First-principles data

Compound  Space group  System  Functional  Remark  Distance between Mn and its nearest neighbor Te in the +2 charge state [Å]
rhombohedral bismuth(III) telluride  R-3m, no. 166  Mn at an interstitial site (Mn_{i})  DD-RSH-CAM  this charge state isn't settled  2.92